Benchmark for Ti3Si (P42/n)

Lattice constant a: expt.: 10.206 Å (Ti3P type) | calculated: r²SCAN 10.13 Å
Lattice constant c: expt.: 5.069 Å (Ti3P type) | calculated: r²SCAN 5.065 Å